DFT results

[r2SCAN+U] barium molybdate (Pna21, orthorhombic): density = 4.84 g/cm³, energy above competing phases = 38 meV/atom [expt.: BaMoO4 (I41/a): density = 4.975 g/cm³ (298 K)]
[r²SCAN] pyrite iridium dioxide, (111) surface plane: adsorption energy of H by r2SCAN = -1.07 eV, adsorption energy of CO by r2SCAN = -2.13 eV, adsorption energy of H less that of CO by r2SCAN = 1.05 eV
[r²SCAN] YNiGe (Pnma, orthorhombic), (101) surface plane (remark: on (101), nearest to Ni and Y): energy of CH4's fragments side by side in r2SCAN = 0.17 eV
[r2SCAN+rVV10] Mg20Sb13 (R-3m), element: Sb: range of the isomer shifts of ¹²¹Sb's sites = 0.59 mm/s, quadrupole coupling of ¹²¹Sb = 13.54 mm/s
[a learned potential, on slabs that it relaxed and DFT didn't] Zn5TeS6 (P42/mmc): mean surface energy of the equilibrium shape, from slabs that a learned potential relaxed and DFT didn't = 0.21 J/m², share of the equilibrium shape on its main form of face, from slabs that a learned potential relaxed and DFT didn't = 76 %, flatness of the equilibrium shape, from slabs that a learned potential relaxed and DFT didn't = 6.38, elongation of the equilibrium shape, from slabs that a learned potential relaxed and DFT didn't = 1, sphericity of the equilibrium shape, from slabs that a learned potential relaxed and DFT didn't = 0.54
[r²SCAN] silicon carbide (P3m1, trigonal): electronic permittivity by r2SCAN = 6.95 [expt.: SiC (3C, F-43m): electronic permittivity = 6.38 (298 K)]
[r²SCAN] IrPt6CuSi4 (P-42m): density = 14.13 g/cm³, states at Fermi level = 0.251 per eV per atom
[r²SCAN] ThPt3 (Pm-3m, cubic), (110) surface plane: surface energy = 1.57 J/m²
[LDA] Ba3PbSn4O12 (P4mm, tetragonal): bulk modulus = 158 GPa
[PBEsol] nickeline (NiAs) (P63/mmc): energy of formation = -0.33 eV per atom [expt.: formation enthalpy = -72 kJ/mol (hexagonal, 298 K)]
[HSE06, as a correction to r2SCAN+rVV10] ScClF2 (Pmmn, orthorhombic), (001) surface plane: ionisation energy by HSE06 = 9.34 eV, electron affinity by HSE06 at the most stable face = 3.47 eV
[HSE06] SrPtO3 (Pnma, orthorhombic): computed least direct gap = 3.06 eV